Q: What does r²SCAN+rVV10 with HSE06 band edges give for a PbS(100)/CaHBr(001) heterostructure?
A: The valence offset (film less substrate) is 2.85 eV and the conduction offset (film less substrate) is -1.86 eV.

Q: What does r²SCAN+rVV10 with HSE06 band edges give for a NaMgF3(010)/Ta3N5(110) heterostructure?
A: The valence offset (film less substrate) is -4.53 eV and the conduction offset (film less substrate) is 2.84 eV.

Q: What does r²SCAN+rVV10 with HSE06 band edges give for Fm-3m NaCl(100) on Fd-3m ZnAl2O4(100)?
A: The valence offset (film less substrate) is -0.376 eV and the conduction offset (film less substrate) is 0.270 eV.

Q: What does r²SCAN+rVV10 with HSE06 band edges give for Cmcm Sr3Sn2O7(100) on F-43m InP(100)?
A: The valence offset (film less substrate) is -2.25 eV and the conduction offset (film less substrate) is 0.497 eV.

Task: estimate the r²SCAN+rVV10 with HSE06 band edges result for a GeSe(100)/La2Pd2O5(111) heterostructure.
Answer: valence offset (film less substrate) 1.34 eV and conduction offset (film less substrate) -0.186 eV

Task: estimate the r²SCAN+rVV10 with HSE06 band edges result for a NaCl(100)/KMgF3(100) heterostructure.
Answer: valence offset (film less substrate) 2.21 eV and conduction offset (film less substrate) -0.906 eV

Task: estimate the r²SCAN+rVV10 with HSE06 band edges result for a MgGeP2(110)/ZrSe2(0001) heterostructure.
Answer: valence offset (film less substrate) 0.0624 eV and conduction offset (film less substrate) 1.30 eV

Q: What does r²SCAN+rVV10 with HSE06 band edges give for P21/c GeS2(001) on P-3m1 AgScSe2(10-10)?
A: The valence offset (film less substrate) is -1.65 eV and the conduction offset (film less substrate) is 0.456 eV.